EuBi₃V₄O₁₆ (P-4m2)
functional: r2SCAN
n(Eu 5d) per atom summed over filled states: 1.1
VBM-referenced center of mass of the occupied Eu 5d partial DOS: -2.93 eV
n(Eu 4f) per atom summed over filled states: 6.2
VBM-referenced center of mass of the occupied Eu 4f partial DOS: -1.00 eV
n(Bi 6s) per atom summed over filled states: 1.8
VBM-referenced center of mass of the occupied Bi 6s partial DOS: -7.54 eV